First-principles data

Crystal & Space group & Case & Functional & Remark & Result \\
\hline
ordered PbSe0.5Te0.5 & No. 166 & (11-20) surface, t_film = 4.4 Å & LDA & doubtful: it includes the strain energy of another functional's geometry & surface energy σ 0.41 J/m^2 \\
ordered AgBr0.25Cl0.75 & No. 221 & - & PBE & - & ω_max(Γ) of the simulation cell 151.4 cm-1; enthalpy of mixing ΔH_mix from the Fm-3m end members AgCl and AgBr 3.434 meV/atom \\